Computed values

r2SCAN-D4//ωB97X-D3(BJ) run on gas-phase reaction e + InH(OH)2 → OH⁺ + InH(OH) + 2e (remark: not checked against measurements) finished: thermochemical onset at 0 K = 16.58 eV
HSE06 on r2SCAN geometries run on amorphous indium gallium zinc oxide with an atomic ratio of In:Ga:Zn = 4:2:3, O atom (neighbours In at 2.14 Å (which has 4 O), In at 2.17 Å (6 O), In at 2.37 Å (6 O), In at 2.38 Å (7 O); 2.74 Å from the defect) at an O vacancy holding one H (charge +1; as H on metal; the missing O was bonded to 2 In and 2 Zn; nearest metals Zn at 1.8 Å, Zn at 1.9 Å, In at 2.0 Å, In at 2.6 Å and In at 3.7 Å) (remark: such values missed their lab check; a learned potential made the glass) finished: electric quadrupole coupling constant C_Q of the O-17 nucleus = 2.31 MHz, η (EFG) = 0.63
optB88-vdW//r2SCAN+rVV10 run on bare C54-TiSi2(001), MoCl5 adsorbed on a full inhibitor layer of butylphosphonic acid (bound by BuPO3H2 → PC4H10O3* + H*; 3.8 per nm²), less one molecule per cell,, 1.57 nm² cell (remark: not checked against measurements; includes a rearrangement of the surface; the adsorbed precursor is ionized, so this holds only at about one per cell; the slab has a lower form) finished: E_ads of the molecule (negative = bound) = -2.17 eV
RPBE on rescaled r2SCAN geometries run on NiAl in Pm-3m, B trapped at a vacancy of Ni, B next to 8 Al and 6 Ni (remark: not checked against measurements) finished: binding energy of interstitial boron to the vacancy excluding ZPE (positive for attraction) = 1.02 eV, trapping energy of interstitial boron at the vacancy (positive if trapping is favourable, including r2SCAN zero-point energy) = 1.10 eV
r2SCAN+rVV10 run on HexSH adsorbed on Mo(110), with half a layer of O in threefold hollows (2×1), adsorbed without dissociation, 0.89/nm² (remark: at best metastable, as a reacted form is lower in r2SCAN+rVV10) finished: adsorption-induced deformation energy of the surface = 0.21 eV, E_def(adsorbate) = 0.06 eV, interaction energy of adsorbate and substrate frozen in their adsorbed geometries = -1.90 eV, E_ads,nl (nonlocal dispersion part of the adsorption energy) = -0.70 eV
r2SCAN run on amorphous indium gallium zinc oxide with an atomic ratio of In:Ga:Zn = 1:4:1, Ga atom (bonded to 4 O; 3.53 Å from the defect) at interstitial H (charge +1; as a hydroxyl; nearest metals In at 2.5 Å, In at 2.7 Å, Ga at 3.0 Å, In at 3.2 Å and In at 3.3 Å) (remark: such values missed their lab check; a learned potential made the glass) finished: ⁷¹Ga NMR quadrupolar coupling parameter C_Q = 27.1 MHz, η (EFG) = 0.87
r2SCAN run on reduced-density amorphous InGaZnO4 (ρ = 4.75 g cm⁻³), H atom (neighbours Zn at 1.76 Å (which has 3 O), Zn at 1.78 Å (4 O); nearest O at 2.26 and 2.35 Å) with the most spin in its sphere at interstitial H (charge 0; as H on metal; nearest metals Zn at 1.8 Å, Zn at 1.8 Å, In at 2.7 Å, Ga at 2.9 Å and In at 3.1 Å) (remark: a learned potential made the glass; the structure isn't a minimum in HSE06; this form is never the stable one in HSE06) finished: s-orbital spin population in the atom's PAW sphere = 0.189 electrons
HSE06-D3(BJ)//r2SCAN+rVV10 with a ωB97M-V cluster correction run on H-terminated Si(001)-(2×1) with rebonded SB steps, reaction SiHCl(g) + H* → SiH2Cl* (insertion in a surface bond) at a surface Si atom that is rebonded to a step, slab model with a 4.73 nm² lateral cell (remark: not checked against measurements; other bonds change too; the product isn't quite the equation's) finished: E(product) − E(separated reactants) = -0.72 eV
ωB97M-V without VV10//ωB97X-D3(BJ) run on gaseous SnMe(CF3), name: methyl(trifluoromethyl)tin finished: dipole moment = 3.19 D
HSE06 ΔSCF run on model 2 of an amorphous HfO2 film on amorphous SiO2, Hf atom (bonded to 7 O at 1.99 to 2.45 Å; 0.6 Å into the amorphous HfO2 from the interface) in a stack (remark: atoms' shifts narrowly missed their lab check; one small model of the interface; the frozen core made Hf's shifts 21% too large in test molecules) finished: Hf 4f binding energy shift relative to the average inside the amorphous HfO2 = 0.45 eV
PW6B95-D3(BJ)//ωB97X-D3(BJ) run on the reactant complex of the gas-phase ligand exchange Co(CH2CHCH2)(CO)3 + Zn(C2H5)2 → Co(C2H5)(CO)3 + Zn(CH2CHCH2)(C2H5), singlet (remark: not checked against measurements) finished: relative enthalpy at 298 K (vs. separated reactants) = 20.7 kJ mol⁻¹
rev-vdW-DF2 run on an adlayer of atomic Sc on Sc/Si-terminated ScSi(010) (axes c < a < b), 1.16 nm² cell finished: work function for an areal density of 0.9 adsorbates per nm² = 3.05 eV, mean atoms-in-molecules (Bader) net charge per adsorbate at 0.9 per square nanometre = 0.19 e, work function for an areal density of 6.9 adsorbates per nm² = 2.96 eV, mean atoms-in-molecules (Bader) net charge per adsorbate at 6.9 per square nanometre = 0.38 e
r2SCAN+rVV10 run on Ir self-adatom on Ir(111) with 25 at.% Ta in the outermost layer (remark: the added element's arrangement is assumed) finished: shortest distance to an Ir atom at the transition state of the lowest-barrier hop = 2.42 angstrom, saddle-point height over the outermost atom of the clean surface, lowest-energy hopping path = 1.86 angstrom, Bader partial charge at the lowest-barrier hop's transition state = -0.21 e, absolute Hirshfeld spin moment of the adatom at the saddle point of the easiest hop = 1.25 μB
PBE0-D3(BJ)//ωB97X-D3(BJ) run on dissociation of an isolated MoF4 molecule into MoF3 and F⁻ upon capture of a free electron (remark: not checked against measurements) finished: thermochemical onset at 0 K = 1.22 eV
r2SCAN+rVV10 run on freestanding monolayer h-BN with Ti substituted at the B site (remark: the electrons may not be bound; the conduction band edge is a weakly bound state; such values missed their lab check) finished: (0/−1) thermodynamic transition level below the conduction band edge = 0.63 eV
rev-vdW-DF2 on r2SCAN+rVV10 geometries run on H-free amorphous silicon oxycarbide with 9 at.% C (Si42C10O64 model), reaction Si-C + HF → Si-F + H-C of one molecule with one Si-C bond, for cleavage of one typical Si–C bond of length 1.89 Å, Si center bound to 2 O and 2 C, departing C bound to 4 Si, angles at C of 82°, 112° and 120° to the bond (remark: not checked against measurements; the glass is a bond-switching model) finished: insertion energy of the intact molecule from the gas phase to a site beside the bond in the empty glass = -0.28 eV
optB88-vdW//rev-vdW-DF2 run on cyclo[C(CH)CCCHCH]* → CHC(C)CHCHC* on Si-terminated NiSi2(111) (remark: not checked against measurements; the surface itself rearranges) finished: ΔE of reaction with adsorbates at infinite separation = 0.60 eV
ωB97M-V//ωB97X-D3(BJ) run on gaseous Se(CF3)Cl, name: chloro(trifluoromethyl)selenium finished: energy of the relaxed cation relative to the cation at the neutral geometry = -0.24 eV, E(anion, optimized) − E(anion, neutral geometry) = -1.45 eV
r2SCAN-D4//ωB97X-D3(BJ) run on gaseous CF3NO, name: trifluoronitrosomethane (remark: this method's mean absolute error is over its lab check's limit) finished: vertical ionization energy = 10.61 eV, adiabatic electron affinity (AEA) = 1.96 eV
B3LYP-D4/C-PCM with 12 explicit outer waters run on aqueous [TiF6]²⁻, octahedral, singlet finished: average titanium–fluorine bond length = 1.881 angstrom, number of H-bonds donated to outer-shell waters = 0.00, number of hydrogen bonds accepted from outer-sphere water molecules = 8
scalar-relativistic MP2 run on H + As system (two neutral atoms in free space), energies in the center-of-mass system, classical scattering by the repulsive branch of the lowest state identified (remark: not checked against measurements) finished: momentum transfer cross-section σmt at a collision energy of 100 eV = 0.885 Å², momentum transfer cross-section σmt at a collision energy of 300 eV = 0.382 Å², momentum transfer cross-section σmt at a collision energy of 1000 eV = 0.135 Å², momentum transfer cross-section σmt at a collision energy of 3000 eV = 0.0427 Å²
RPBE on rescaled rev-vdW-DF2 geometries run on As substituting for one Cu atom at a depth of 5.4 Å in Cu(100) (remark: the same calculation in rev-vdW-DF2 missed its lab check on pure metals) finished: formation energy of substitutional As at the Cu site relative to AsH3(g) − 3/2 H2(g) and Cu(s) = -0.17 eV
PBEsol on rescaled r2SCAN geometries run on TiAl in P4/mmm, suspended 0.85 nm diameter [100]-oriented nanowire, indices of the four-atom cell, 14 atoms per repeat, as Al7Ti7 finished: DOS at EF = 0.594 states/(eV atom)
RPBE run on a 4-atom Ir cluster on bare RuO2(110), unreacted with the surface (remark: the same calculation in r2SCAN+rVV10 missed its lab check; the slab's magnetism may be an artefact) finished: energy of the heaped or upright form less the flat-lying form = 0.52 eV